DFT results

## clean W(110) surface, WF6 adsorbed on a full inhibitor layer of aniline (bound by aniline → C6H6N* + ½ H2; 2.7 per nm²), 1.48 nm² periodic slab model
transition-state theory on optB88-vdW//r²SCAN+rVV10 results
remark: not checked against measurements; the adsorbed precursor is ionized, so this holds only at about one per cell; with estimated vibrations
kB T² d ln k_des/dT for molecular desorption at 400 °C: 1.06 eV
log10 of the molecular desorption rate constant in s⁻¹ at 250 °C: 5.2
log10 of the molecular desorption rate constant in s⁻¹ at 400 °C: 7.5
log10 of the molecular desorption rate constant in s⁻¹ at 550 °C: 9.0